Calculated properties

formula	symmetry	theory	plasma energy ħω_p [eV]	rms electron group velocity at EF [×10⁵ m/s]	ρ0λ product [×10⁻¹⁶ Ω m²]	ħω_p,min [eV]	maximum plasma frequency [eV]	electrical resistivity times electron mean free path (ρ·λ) for transport along the best axis [×10⁻¹⁶ Ω m²]
YGaSi	I41md	r²SCAN	2.17	4.87	56.0	2.04	2.24	51.4
Sr3MgCu3	Cmcm	r²SCAN	2.81	4.25	28.4	2.38	3.09	24.5
La4Ir2Au5	P2/m	r²SCAN	2.71	3.81	28.3	2.04	3.38	21.8
Y2CuSn2	C2/m	r²SCAN	2.51	3.69	32.1	2.35	2.78	26.3
Mg3Zn4Ga2	C2/m	r²SCAN	6.59	10.2	12.4	5.78	7.46	10.3
ZnInGa2	P2_1/m	r²SCAN	8.29	12.3	9.33	7.92	8.49	8.83
CaRu2Si2	I4/mmm	r²SCAN	2.97	4.49	25.8	1.93	3.37	20.8
Hf3NiBe2Al3	P-62m	r²SCAN	3.11	4.22	22.5	3.01	3.15	21.9
NbSe5	Cmcm	r2SCAN+rVV10	3.33	6.78	31.0	0.82	4.29	20.5
K4AgPu3Se8	R-3m	r2SCAN+rVV10	0.25	0.35	296	0.03	0.31	198
AgAu5Si	P4/mmm	r²SCAN	7.21	11.2	11.0	7.20	7.22	10.9
Y4MgAgAl2	R-3m	r²SCAN	2.69	2.98	22.4	2.65	2.79	22.1
Ba4AgZn	P4/mmm	r2SCAN+rVV10	2.71	3.57	25.8	1.90	3.03	20.9
BaRuAuP	P4/nmm	r²SCAN	3.46	5.42	24.9	1.82	4.04	19.2
TaMnSi	P-62m	r²SCAN	1.77	1.84	31.3	1.58	2.09	22.5
LaPd4Ag2	I4/mmm	r²SCAN	3.86	5.06	18.3	3.85	3.89	16.8